According to r²SCAN+SOC, Si_Al in AlSc₃Zn₈ in R3m (site fraction 1/4) (remark: doubtful: it includes the strain energy of another functional's geometry) has a substitutional energy of 0.58 eV.
According to DFT (LDA), the Au₂BaGaGe(100) surface in P4/nmm (t_film = 9.2 Å) (remark: doubtful: it includes the strain energy of another functional's geometry) has a surface energy per unit area of 1.02 J m-2.
According to TM, Co_Pt in MoPt₃Ru₃Ta in P6̄m2 (site fraction 1/9) (remark: doubtful: it includes the strain energy of another functional's geometry) has a substitutional energy of 0.61 eV.
According to OFR2, Sn_Si in C₃N₃Si₂Ti₈ in P3̄m1 (Sn doping level: 25%) has a DOS near EF (about ±0.4 eV) of 0.340 states/eV per atom.